{"compound": "amorphous Si35.2O53.8N11", "method": "r²SCAN with HSE06's shift", "remark": "a learned potential made the glass", "computed Tauc gap [eV]": 6.05, "refractive index at 633 nm": 1.552}
{"compound": "amorphous C63Si37 at 2.225 g/cm³", "method": "r²SCAN+rVV10", "remark": "a learned potential made the glass", "Young's modulus [GPa]": 176, "mean bond length [Å]": 1.816, "formation energy [eV/atom]": 0.499, "pressure [GPa]": -4.6}